First-principles data

| Crystal | System | Functional | Remark | Result |
|---|---|---|---|---|
| rock-salt BaO with 1 Mg for Ba in 16 formula units | stress-free, space group R3m | r2SCAN+rVV10 | not checked against measurements | computed band-gap energy 2.6 eV |
| wurtzite ZnO with 16.7% Mn on the cation sublattice | 0 GPa, Zn$_{40}$Mn$_8$O$_{48}$ quasirandom supercell, single configuration | HSE06 | this method missed its lab check | computed band-gap energy (counting any defect levels) 1.4 eV |
| B3-type AlN with Sb at 8.33% cation-site occupancy | 0 GPa, Al$_{44}$Sb$_4$N$_{48}$ quasirandom supercell, single configuration | r2SCAN | the same calculation in HSE06 missed its lab check | computed band-gap energy (counting any defect levels) 0.9 eV |
| layered hexagonal (held flat) ZnO with Cd on 25% of the cation sites | clamped to the wurtzite phase's (0001) plane at +1% biaxial strain, one quasi-random Zn36Cd12O48 cell | r2SCAN+rVV10 | the same calculation in HSE06 missed its lab check | computed band-gap energy (counting any defect levels) 1.1 eV |
| polar orthorhombic HfO$_2$ (space group Pca2_1) with 6.25% of the cations replaced by Y and 3.12% of the anions replaced by H | 0 GPa, Hf$_{30}$Y$_2$O$_{62}$H$_2$ quasirandom supercell, single configuration | r2SCAN+rVV10 | not checked against measurements | computed band-gap energy (counting any defect levels) 4.8 eV |
| La,Gd-codoped t-Hf$_{0.5}$Zr$_{0.5}$O$_2$ (P42/nmc) with 6.25% La and 6.25% Gd on the cation sublattice and 3.12% of O sites vacant for charge compensation | 0 GPa, Hf$_{14}$Zr$_{14}$La$_2$Gd$_2$O$_{62}$ quasirandom supercell, single configuration | LDA | not checked against measurements; 4f levels left out | computed band-gap energy (counting any defect levels) 4.0 eV |
| perovskite SrTiO$_3$ with 2 Sr replaced by Ca and 2 Ti by Zr in a supercell of 8 formula units | one special quasirandom structure, stress-free, space group P1 | r2SCAN+rVV10 | not checked against measurements | computed band-gap energy 2.8 eV |
| perovskite CaTiO3 with 1 C for Ti in 8 formula units | stress-free, space group P1 | DD-PBE0 on r2SCAN+rVV10 geometries | not checked against measurements | computed band-gap energy 4.3 eV |
| hexagonal wurtzite Al$_{0.67}$Sc$_{0.33}$N with 2.08% anion-site As doping | 0 GPa, Al$_{32}$Sc$_{16}$N$_{47}$As quasirandom supercell, single configuration | HSE06 on r2SCAN+rVV10 geometries | this method missed its lab check | computed band-gap energy (counting any defect levels) 3.7 eV |
| antipolar o-Hf$_{0.5}$Zr$_{0.5}$O$_2$ (Pbca) with 3.12% Sr cation substitution compensated by 1.56% vacancies on the O sublattice | in-plane lattice fixed to the polar phase's (111) plane at +1% biaxial strain, most stable orientation of this phase, one Zr$_{16}$Hf$_{15}$SrO$_{63}$ special quasirandom structure | HSE06 on r2SCAN+rVV10 geometries | not checked against measurements | computed band-gap energy (counting any defect levels) 5.5 eV |
| Zn-Hf co-doped h-BN-like AlN (8.33% Zn, 8.33% Hf of cation sites), constrained to be planar | on a wurtzite-phase (0001) template at -1% epitaxial strain, single quasirandom Al$_{40}$Zn$_4$Hf$_4$N$_{48}$ supercell | r2SCAN | the same calculation in HSE06 missed its lab check | computed band-gap energy (counting any defect levels) 2.6 eV |
| sphalerite-structure AlN:(Sr,Zr) with 4.17 at.% Sr and 4.17 at.% Zr relative to all cations | 0 GPa, Al$_{44}$Sr$_2$Zr$_2$N$_{48}$ quasirandom supercell, single configuration | LDA | the same calculation in HSE06 missed its lab check | computed band-gap energy (counting any defect levels) 1.8 eV |
| perovskite SrTiO$_3$ with 2 Sr replaced by Pb in a supercell of 8 formula units | one quasi-random supercell, relaxed to zero stress, SG Pm | LDA | not checked against measurements | computed band-gap energy 2.0 eV |
| a parallel bilayer of MoSi2N4 in AbBcBbA BcCaCcB stacking | at -2% biaxial strain, sites lettered from the bottom, anions in capitals | LDA | not checked against measurements | computed band-gap energy 2.2 eV |
| wurtzite ZnO with 8.33% Co on the cation sublattice | unstressed, one Zn$_{44}$Co$_4$O$_{48}$ SQS, uniform polarity inversion across the flat-layer hexagonal state | HSE06 on r2SCAN+rVV10 geometries | a structure has almost no gap, so the k-mesh may be too coarse | computed band-gap energy (at the transition state) 2.1 eV |
| antipolar o-Hf$_{0.5}$Zr$_{0.5}$O$_2$ (Pbca) with 6.25% Ba cation substitution compensated by 3.12% vacancies on the O sublattice | in-plane lattice fixed to the polar phase's (111) plane at 0% biaxial strain, most stable orientation of this phase, one Hf$_{15}$Zr$_{15}$Ba$_2$O$_{62}$ special quasirandom structure | PBEsol | not checked against measurements | computed band-gap energy (counting any defect levels) 3.8 eV |
| a bilayer of MoSiGeN4 (N-Si-N-Mo-N-Ge-N from the bottom) on MoSi2N4 in AbBcBbA BaAcAaB stacking | sites lettered from the bottom, anions in capitals, strained to a common lattice | HSE06 on r2SCAN+rVV10 geometries | not checked against measurements | computed band-gap energy 2.1 eV |
| magnesium and tungsten co-doped tetragonal-phase HfO$_2$ (P42/nmc), at 6.25% and 6.25% of cation sites, respectively | 0 GPa, Hf$_{28}$Mg$_2$W$_2$O$_{64}$ quasirandom supercell, single configuration | PBEsol | not checked against measurements; the tetragonal cell is distorted, and is tetragonal only on average | computed band-gap energy (counting any defect levels) 2.9 eV |
| 5-layer stack of InSe in AbbA BccB CaaC BccB AbbA stacking | stacking listed bottom to top, anions in uppercase | LDA | not checked against measurements | computed band-gap energy 0.6 eV |
| polar orthorhombic (Pca21) HfO2 with Al on 6.25% of the cation sites and Nb on 6.25% of the cation sites | clamped to the polar phase's (001) plane at 0% biaxial strain, in its own lowest orientation, one quasi-random Hf28Al2Nb2O64 cell | r2SCAN+rVV10 | not checked against measurements | computed band-gap energy (counting any defect levels) 3.6 eV |
| two-layer ZrSSe-on-GaSe stack in AbbA BcA order, Se-Zr-S from the bottom within ZrSSe | stacking notation starts at the bottom, capitals mark anions, common in-plane lattice imposed on the layers | HSE06 on r2SCAN+rVV10 geometries | not checked against measurements | computed band-gap energy 1.2 eV |
| ZrO$_2$ in the polar orthorhombic (Pca2₁) phase with anion-site N (3.12%) and compensating vacancies on 1.56% of the O sites | sharing the in-plane lattice of the polar phase's (001) film at +2% biaxial strain, in the orientation where its own energy is lowest, Zr$_{32}$O$_{61}$N$_2$ computational cell | r2SCAN+rVV10 | not checked against measurements | computed band-gap energy (counting any defect levels) 3.7 eV |
| rock salt GaN with Li on 4.17% of the cation sites and Ta on 4.17% of the cation sites | stress-free, one quasi-random Ga44Li2Ta2N48 cell | r2SCAN+rVV10 | the same calculation in HSE06 missed its lab check | computed band-gap energy (counting any defect levels) 1.3 eV |
| polar o-Hf$_{0.5}$Zr$_{0.5}$O$_2$ with 12.5% of the cations replaced by Ti | in-plane lattice fixed to the polar phase's (111) plane at +2% biaxial strain, most stable orientation of this phase, one Hf$_{14}$Zr$_{14}$Ti$_4$O$_{64}$ special quasirandom structure | r2SCAN | not checked against measurements | computed band-gap energy (counting any defect levels) 3.5 eV |
| bilayer of WSiGeN4 (N-Si-N-W-N-Ge-N from the bottom) on WSiGeN4 (N-Ge-N-W-N-Si-N from the bottom) in AbBcBbA BcCaCcB stacking | stacking listed bottom to top, anions in uppercase | HSE06 on r2SCAN+rVV10 geometries | not checked against measurements | computed band-gap energy 2.1 eV |
| layered hexagonal (held flat) GaN with Zn on 8.33% of the cation sites and Sn on 8.33% of the cation sites | stress-free, one quasi-random Ga40Zn4Sn4N48 cell | HSE06 on r2SCAN+rVV10 geometries | this method missed its lab check | computed band-gap energy (counting any defect levels) 2.1 eV |
| antipolar orthorhombic (Pbca) Hf$_{0.5}$Zr$_{0.5}$O$_2$ with Si on 6.25% of cation sites and uncompensated O vacancies on 1.56% of O sites | 0 GPa, Hf$_{15}$Zr$_{15}$Si$_2$O$_{63}$ quasirandom supercell, single configuration | HSE06 on r2SCAN+rVV10 geometries | not checked against measurements | computed band-gap energy (counting any defect levels) 2.4 eV |
| Ca-alloyed RP Sr$_5$Ti$_4$O$_{13}$ (4 Sr → Ca per 2 f.u.) | most stable configuration found, fully relaxed cell, C2221 symmetry | DD-PBE0 on r2SCAN+rVV10 geometries | not checked against measurements | computed band-gap energy 3.4 eV |
| Zn-Mo co-doped h-BN-like GaN (25% Zn, 8.33% Mo of cation sites), constrained to be planar | 0 GPa, Ga$_{32}$Zn$_{12}$Mo$_4$N$_{48}$ quasirandom supercell, single configuration | PBEsol | the same calculation in HSE06 missed its lab check; a structure wasn't relaxed in its final electronic state | computed band-gap energy (counting any defect levels) 0.1 eV |
| gallium and phosphorus co-doped tetragonal-phase Hf$_{0.5}$Zr$_{0.5}$O$_2$ (P42/nmc), at 6.25% and 6.25% of cation sites, respectively | 0 GPa, Hf$_{14}$Zr$_{14}$Ga$_2$P$_2$O$_{64}$ quasirandom supercell, single configuration | r2SCAN+rVV10 | not checked against measurements; the tetragonal cell is distorted, and is tetragonal only on average | computed band-gap energy (counting any defect levels) 4.6 eV |
| antipolar o-Hf$_{0.5}$Zr$_{0.5}$O$_2$ (Pbca) with 3.12% Be cation substitution compensated by 1.56% vacancies on the O sublattice | in-plane lattice fixed to the polar phase's (001) plane at +2% biaxial strain, most stable orientation of this phase, one Zr$_{16}$Hf$_{15}$BeO$_{63}$ special quasirandom structure | r2SCAN | not checked against measurements | computed band-gap energy (counting any defect levels) 4.4 eV |
| polar orthorhombic (Pca21) Hf0.5Zr0.5O2 with Sc on 12.5% of the cation sites and compensating vacancies on 3.12% of the O sites | (111) film at -2% biaxial strain, one quasi-random Hf14Zr14Sc4O62 cell, lowest unconstrained path found for polarization reversal in 32 formula units | HSE06 on r2SCAN+rVV10 geometries | the polar phase is strongly distorted | computed band-gap energy (at the transition state) 5.4 eV |